compound	symmetry	theory	rms displacement at 298 K (Li, c) [Å]	rms displacement at 298 K (Li, perpendicular to c) [Å]	rms displacement at 298 K (O, c) [Å]	rms displacement at 298 K (O, perpendicular to c) [Å]
Li(O2)4	R-3m	r2SCAN meta-GGA	0.138	0.185	0.145	0.195